Simulation summary

[r2SCAN] tetragonal SrPdBN [No. 129]: D_calc = 6.13 g cm⁻³, formation energy with respect to competing phases = 16 meV/atom, E_coh per atom = 5.20 eV/atom, density of states at the Fermi level = 0.05 per eV per atom
[r2SCAN] orthorhombic Mg2FeTi3N6 [No. 74]: incompressibility = 225 GPa
[r2SCAN] orthorhombic YScS3 [No. 63]: computed band gap = 0.78 eV
[HSE06] trigonal PbZnO2 [No. 164]: computed band gap = 3.69 eV
[r2SCAN+rVV10] (011) monoclinic Ca3AlN3 surface [No. 14]: specific surface energy = 1.39 J/m^2
[r2SCAN+rVV10] orthorhombic In3Al3SiS8 [No. 16], no spin: formation enthalpy = -0.93 eV/atom
[r2SCAN] (120) monoclinic Si16C15O surface [No. 6] (remark: may be polar): specific surface energy = 2.12 J/m^2
[r2SCAN] tetragonal MgAl3SnN5 [No. 82]: atomic volume = 11.7 Å3/atom
[RPBE] (10-10) hexagonal BaPt5 surface [No. 191]: hydrogen adsorption energy calculated with the RPBE functional = -0.52 eV
[r2SCANh] monoclinic TiGe23N32 [No. 12]: computed band gap = 2.93 eV
[HSE06] rhombohedral BS [No. 166]: magnetic moment = 0.00 μ_B/atom
[r2SCAN] (001) monoclinic NaBiSiO5 surface [No. 15]: specific surface energy = 0.98 J/m^2
[r2SCAN] orthorhombic LaGdUO6 [No. 44]: formation enthalpy = -3.66 eV/atom
[r2SCAN] KZnAs [P4/nmm]: shear modulus = 19 GPa, Young modulus = 48 GPa
[r2SCAN] tetragonal SrLa2Ga2O7 [No. 139]: D_calc = 6.68 g cm⁻³, formation energy with respect to competing phases = 13 meV/atom, E_coh per atom = 5.91 eV/atom
[r2SCAN] rhombohedral Ba3SrTh4O12 [No. 161]: atomic volume = 18.1 Å3/atom
[PBEsol] Ta3AuSnC2 [P2/m]: atomic volume = 14.6 Å3/atom
[r2SCAN+U+rVV10] monoclinic Cu5Al5GeO12 [No. 10]: formation enthalpy = -2.29 eV/atom
[r2SCAN] triclinic Ca3Ga2Te2O12 [No. 1]: formation enthalpy = -2.11 eV/atom
[r2SCAN] Na2Sn(OH)6 [R-3]: formation enthalpy = -1.42 eV/atom
[r2SCAN+rVV10, harmonic] cubic VTc2Ge [No. 225]: lowest zone-centre optical mode frequency calculated with r2SCAN (negative if imaginary) = 187 cm-1, maximum Γ-point phonon frequency ω_max (r²SCAN, no non-analytic term correction) = 239 cm-1, softest cell-doubling zone-boundary phonon in r2SCAN (imaginary frequencies given as negative) = 112 cm-1, largest-magnitude imaginary frequency in the r2SCAN phonon spectrum (shown as negative, 0 if none) = 0 cm-1, upper limit of the r2SCAN phonon spectrum = 290 cm-1, average phonon frequency (r2SCAN) = 199 cm-1
[r2SCAN] (001) tetragonal LiBaN surface [No. 131]: specific surface energy = 0.58 J/m^2
[HSE06, as a correction to r2SCAN+rVV10] (001) monoclinic Cd7Zn2(OH)Se2S6Cl surface [No. 11]: ionization energy of the lowest-energy surface (HSE06) = 7.42 eV, electron affinity (EA) from the HSE06 hybrid functional = 5.16 eV
[r2SCAN+rVV10] monoclinic GdBi7In8S24 [No. 8]: formation enthalpy = -0.71 eV/atom